Computed values

Within vdW-DF-cx, CoNiCuSn in P21/m (+1.5% uniaxial strain along [001], other dimensions held) is found to have a magnetic moment per atom of 0.32 μ_B/atom.
Measurements on Ni (Fm-3m) find a saturation moment per atom of 0.62 μB (ground state). Within r2SCAN, Ni in Fm-3m is found to have a magnetic moment per atom of 0.72 μ_B/atom.